{"compound": "Fr2SnI4", "space_group": "I4/mmm", "system": "(100) surface, 9.2 Å film", "method": "TASK", "valence band maximum below the vacuum level [eV]": 4.76}
{"compound": "monoclinic TiSn3S4Te4", "space_group": "C2/m, No. 12", "system": "neutral tellurium interstitial, supercell size: 36 atoms, reference: pure elements", "method": "DFT (LDA)", "remark": "doubtful: it includes the strain energy of another functional's geometry", "E_form [eV]": 0.41}
{"compound": "mullite-type Bi2Al4O9", "system": "phosphorus incorporated on the oxygen sublattice (site 2 of 4), site fraction 1/18", "method": "DFT (PBEsol)", "remark": "doubtful: the k-mesh, or the interpolation on it, may be too coarse", "net μ_spin per cell [μB]": 0.500, "highest spin moment of any atom [μB]": 0.191}
{"compound": "monoclinic Pd5Se2", "space_group": "C2/c, No. 15", "method": "MACE-MPA-0 (machine-learned potential)", "average volume per atom [Å³ per atom]": 16.7}